Within r2SCAN+rVV10, one H2O molecule in organosilicate glass (SiCOH) with two methyl groups to three Si (modelled as Si27C18O45H54) (at one cell's lowest site, centred 2.63 Å from the nearest atom of the undisturbed glass, closest contact H to O 2.05 Å, at rest) (remark: the glass is a bond-switching model) is found to have an overall charge on the molecule by Bader partitioning of -0.01 e, a longest molecular bond length of 0.971 Å, a largest shift in position of a host atom of 0.36 Å and a glass-network distortion energy ΔE<sub>dist</sub> of 0.03 eV.

One CO molecule in non-crystalline SiO<sub>2</sub> (energetically preferred site in one glass model, centered 3.07 Å from the nearest atom of the unperturbed network, closest approach C–O at 3.04 Å, guest at rest) was studied in r2SCAN+rVV10 (remark: a learned potential made the glass), where its overall charge on the molecule by Bader partitioning equals 0.00 e, its molecular bond length equals 1.136 Å, its largest shift in position of a host atom equals 0.03 Å and its glass-network distortion energy ΔE<sub>dist</sub> equals 0.00 eV.